{"compound": "the gas-phase ion-pair formation e⁻ + RhO2 → RhO⁺ + O⁻ + e⁻", "method": "r2SCAN-D4//ωB97X-D3(BJ)", "remark": "not checked against measurements", "0 K thermochemical limit for the reaction [eV]": 11.98}
{"compound": "gas-phase ion-pair formation e⁻ + HfEt(NMe2) → Hf(NMe2)⁺ + C2H5⁻ + e⁻", "method": "ωB97M-V//ωB97X-D3(BJ)", "remark": "not checked against measurements; the spin-orbit correction may lower a closed shell slightly too much", "0 K thermochemical limit for the reaction [eV]": 8.91}
{"compound": "the gas-phase dissociative electron attachment e⁻ + Ti(NH2)3(NMe2) → Ti(NH2)3⁻ + NMe2", "method": "B2GP-PLYP-D3(BJ)//ωB97X-D3(BJ)", "remark": "not checked against measurements; a ground state's spin is unsure", "0 K thermochemical limit for the reaction [eV]": 3.60}
{"compound": "gas-phase dissociative electron attachment e⁻ + InHMe2 → InHMe⁻ + CH3", "method": "PBE0-D3(BJ)//ωB97X-D3(BJ)", "remark": "not checked against measurements", "0 K thermochemical limit for the reaction [eV]": 1.42}
{"compound": "the gas-phase dissociative ionization e⁻ + ZnMe(NEtMe) → ZnMe + NEtMe⁺ (rearranged) + 2 e⁻", "method": "r2SCAN-D4//ωB97X-D3(BJ)", "remark": "not checked against measurements", "0 K thermochemical limit for the reaction [eV]": 8.17}
{"compound": "the gas-phase dissociative ionization e⁻ + TaCl3Br → TaCl2Br⁺ + Cl + 2 e⁻", "method": "ωB97M-V//ωB97X-D3(BJ)", "remark": "not checked against measurements", "0 K thermochemical limit for the reaction [eV]": 11.91}
{"compound": "gas-phase ion-pair formation e⁻ + InMeBr2 → InMeBr⁺ + Br⁻ + e⁻", "method": "CCSD(T)//ωB97X-D3(BJ)", "remark": "not checked against measurements", "0 K thermochemical limit for the reaction [eV]": 7.00}
{"compound": "process SbFCl2(g) + e⁻ → SbFCl(g) + Cl⁺(g) + 2e⁻", "method": "PBE0-D3(BJ)//ωB97X-D3(BJ)", "remark": "not checked against measurements", "0 K thermochemical limit for the reaction [eV]": 16.45}
{"compound": "gas-phase ion-pair formation e⁻ + AlMe2(iBu) → AlMe2⁻ + iBu⁺ (rearranged) + e⁻", "method": "B2GP-PLYP-D3(BJ)//ωB97X-D3(BJ)", "remark": "not checked against measurements", "0 K thermochemical limit for the reaction [eV]": 8.96}
{"compound": "gas-phase dissociative electron attachment e⁻ + MeSH → CH2SH + H⁻", "system": "parent molecule: methanethiol", "method": "CCSD(T)//ωB97X-D3(BJ)", "remark": "not checked against measurements", "0 K thermochemical limit for the reaction [eV]": 3.30}
{"compound": "process IrFCl3(g) + e⁻ → IrFCl2(g) + Cl⁺(g) + 2e⁻", "method": "PBE0-D3(BJ)//ωB97X-D3(BJ)", "remark": "not checked against measurements", "0 K thermochemical limit for the reaction [eV]": 15.50}
{"compound": "gas-phase EI fragmentation RuO2H + e⁻ → [RuO2]⁺ + H + 2e⁻", "method": "PBE0-D3(BJ)//ωB97X-D3(BJ)", "remark": "not checked against measurements", "0 K thermochemical limit for the reaction [eV]": 12.51}